Calculated properties

With r2SCAN+rVV10, we obtain for a loss peak (mostly the umbrella of CH3 bonded to Si) in the infrared difference spectrum (after less before, reacting groups only, field normal to the surface, 20 cm-1 line width) of the step O-SiMe3* + AlMe3 → O-AlMe2* + SiMe4 (earlier: SiMe3(NMe2) binds at O-H and loses NMe2 as HNMe2) on OH-terminated α-cristobalite SiO2(101) with 4.9 single Si-OH groups per nm² (lateral cell size 1.6 nm²) (remark: such values missed their lab check in r2SCAN+rVV10; the product may have lower forms) a harmonic wavenumber of 1275 cm-1.

With r2SCAN+rVV10, we obtain for the band of the Si-N stretch of NH2 bonded to Si (one mode per cell) at the reacting site after the step N-H* + SiMe3Cl → N-SiMe2Cl* + CH4 on β-Si3N4(0001) with 6.0 NH2 and 6.0 NH per nm² (1.5 nm² cell) (remark: such values missed their lab check in r2SCAN+rVV10; the product may have lower forms) a harmonic wavenumber of 849 cm-1 and a harmonic wavenumber with D in place of H of 807 cm-1.

With r2SCAN+rVV10, we obtain for the band of the antisymmetric Hf-O stretch of OH bonded to two Hf (3 modes per cell) at the reacting site before the step O-H* + (O)2HfCl2* → (O)3HfCl* + HCl (earlier: HfCl4 binds at O-H and loses Cl as HCl, then the grafted group loses Cl as HCl to another O-H; one surface proton had also moved) on hydroxylated monoclinic HfO2(001), with 7.6 bridging OH per nm² (1.1 nm² cell) (remark: such values missed their lab check in r2SCAN+rVV10; less sure, as it couples to atoms that were held) a harmonic wavenumber (intensity-weighted mean) of 540 cm-1 and a harmonic wavenumber with D in place of H of 500 cm-1.